Calculated properties

Crystal & Space group & Functional & RPA underestimation of the cohesive energy [eV per atom] \\
\hline
B2O2S & R32 & derived from diffusion Monte Carlo on cohesion (with LDA's fixed nodes) and from the RPA on formation and cohesion (on r2SCAN's orbitals) & 0.38 \\
BeB2C2 & Cc & derived from diffusion Monte Carlo on cohesion (with LDA's fixed nodes) and from the RPA on formation and cohesion (on r2SCAN's orbitals) & 0.40 \\